Calculated properties

We ran SCAN+rVV10 on Ba3Lu4O9 (R-3, No. 148) and found that its electron effective mass is 0.46 mₑ.

When Sr4MgTe5 (R-3m, No. 166) is calculated with DFT-PBEsol, the electron effective mass is 0.35 mₑ.

When Na2MgZnAs2 (P-4m2) is calculated with DFT-r2SCAN, the electron effective mass is 0.08 mₑ.

We ran BEEF-vdW on NaGaSe2 (P-3m1, No. 164) and found that its electron effective mass is 0.09 mₑ.

When Cs2MgBr4 (I4/mmm, No. 139) is calculated with r2SCAN+D3(BJ)-ATM, the electron effective mass is 0.38 mₑ.

We ran DFT-r2SCAN on Sr4PbTe4Se (Cm) (remark: doubtful) and found that its electron effective mass is 0.21 mₑ.

When NaAg2ScCl6 (R3, No. 146) is calculated with DFT-PBEsol (remark: doubtful), the electron effective mass is 2.55 mₑ.

We ran DFT-PBEsol on Ca4AsS2Cl (I4/mmm) (remark: doubtful) and found that its electron effective mass is 0.40 mₑ.

We ran EV93 on MgPbSnS3 (P3m1, No. 156) and found that its electron effective mass is 0.35 mₑ.

We ran DFT-r2SCAN on LaSc3InN5 (Imm2, No. 44) and found that its electron effective mass is 0.49 mₑ.

We ran DFT-PBEsol on SrPdH6 (R-3m, No. 166) and found that its electron effective mass is 0.33 mₑ.

We ran DFT-r2SCAN on CsRbPbBrI3 (Imm2, No. 44) and found that its electron effective mass is 0.22 mₑ.

When BaPO3 (Fm-3m, No. 225) is calculated with DFT-PBEsol, the electron effective mass is 0.32 mₑ.

When SrAu2SiS3Se (P1, No. 1) is calculated with DFT-PBEsol, the electron effective mass is 0.28 mₑ.

We ran DFT-HSE06 on In2Al2AsSb3 (P-4m2, No. 115) and found that its electron effective mass is 0.07 mₑ.

When Mg5HgO6 (P2/m, No. 10) is calculated with DFT-r2SCAN, the electron effective mass is 0.35 mₑ.

When Ca2AlBiO6 (R3, No. 146) is calculated with DFT-PBEsol, the electron effective mass is 0.55 mₑ.

When SrPbHf2O6 (Imm2, No. 44) is calculated with HLE17, the electron effective mass is 0.73 mₑ.

We ran HSE12s on CrAlH6 (R-3, No. 148) and found that its electron effective mass is 0.72 mₑ.

When HgZn2Se3 (Imm2, No. 44) is calculated with MGGAC, the electron effective mass is 0.14 mₑ.

When Li4SrSb2 (R-3m, No. 166) is calculated with DFT-PBEsol, the electron effective mass is 0.35 mₑ.

We ran r2SCAN+D3(BJ) on Hf2ZrS4Se2 (P3m1, No. 156) and found that its electron effective mass is 0.60 mₑ.

When NaSnAs (P3m1, No. 156) is calculated with TASK, the electron effective mass is 0.29 mₑ.

We ran DFT-r2SCAN on MgSnF6 (P312, No. 149) and found that its electron effective mass is 0.63 mₑ.